hybrid DFT (HSE06) predicts that Sn on Si's site near the interface of SiO2 on Si0.75Ge0.25(001) strained to Si (interface 1, depth 1.1 Å into a-SiO2, 4 oxygen neighbors) (remark: one site in one model; a metastable level; this method missed its lab check) has a transition level above valence band of Si0.75Ge0.25 (-1/-2) of 0.62 eV, a transition level below conduction band of Si0.75Ge0.25 (-1/-2) of 0.29 eV, a transition level above valence band of amorphous SiO2 (-1/-2) of 4.44 eV and a transition level below conduction band of amorphous SiO2 (-1/-2) of 3.04 eV.

hybrid DFT (HSE06) predicts that interstitially incorporated O close to where the HfO2/SiO2 stack meets a strained Si0.75Ge0.25(001) layer pseudomorphic to Si (interface 1 (upper Si0.75Ge0.25(001) against SiO2) + 0.9 Å into a-SiO2, 2 Si bonds at charge 0, 2 Si bonds at charge -2) (remark: one site in one model; one charge is only metastable; its rebonding leaves an atom further out short of a bond; the defect moves or rebonds away from this site; not converged with the cell's size; its depth differs with its charge; this method missed its lab check) has a transition level above valence band of Si0.75Ge0.25 (-1/-2) of -1.53 eV, a transition level below conduction band of Si0.75Ge0.25 (-1/-2) of 2.44 eV, a transition level above valence band of amorphous SiO2 (-1/-2) of 2.62 eV, a transition level below conduction band of amorphous SiO2 (-1/-2) of 4.85 eV, a transition level above valence band of amorphous HfO2 (-1/-2) of 1.92 eV and a transition level below conduction band of amorphous HfO2 (-1/-2) of 3.63 eV.